Simulation summary

MACE-MPA-0 (machine-learned potential) predicts that Hf₃Fe₂Ni in P4/mmm (+3% strain along [100], no Poisson relaxation) (remark: without LO-TO splitting) has a top optical phonon of 187 cm⁻¹.

PET-OMAD-S (machine-learned potential) predicts that BaZnOTe in P6₃mc (remark: without LO-TO splitting) has a top optical phonon of 545 cm⁻¹.